DFT results

formula; system; method; remark; result
amorphous In-Zn oxide (In:Zn = 5:1); O atom (bonded to 2 In and 2 Zn at 2.02 to 2.36 Å), defect-free, quenched sample 6; r²SCAN; "such values missed their lab check; a learned potential made the glass; the sign means little, as η is near 1"; "quadrupole coupling C_Q of ¹⁷O 3.21 MHz; field-gradient asymmetry η 0.96"
amorphous ternary oxide containing gallium and zinc in a mole ratio of 1 to 2; "Zn atom (neighbours O at 1.92, 2.01 and 2.03 Å; nearest metal Zn at 2.80 Å; 1.88 Å from the defect) at an O vacancy with one H 2.9 Å away (charge 0; as H on metal; the missing O was bonded to 1 Ga and 3 Zn; the metals nearest to the vacant site are Zn at 1.7 Å, Zn at 1.9 Å, Ga at 3.4 Å, Zn at 3.4 Å and Ga at 3.6 Å)"; LAK on r2SCAN geometries; "a learned potential made the glass; this form is never the stable one in HSE06"; "net s spin on the atom (in its PAW sphere) 0.065 electrons; net p spin on the atom (in its PAW sphere) 0.050 electrons; net d spin on the atom (in its PAW sphere) -0.002 electrons"